Calculated properties

Q: What does r²SCAN give for a fluorine–calcium defect pair (FN–CaGa) in wurtzite GaN (charge +1, atom: Ca with 3 N at 2.21 to 2.24 Å and 1 F at 2.22 Å, part of the defect)?
A: The Ca Bader charge q (ground state) is 1.46 e.

Q: What does r2SCAN+rVV10 give for one Ca atom on free-standing graphene with a six-atom hole (one ring) whose 6 rim atoms each carry one F (where it lands)?
A: The net Bader charge of Ca is 1.69 e and the minimum Ca–F distance is 2.13 Å.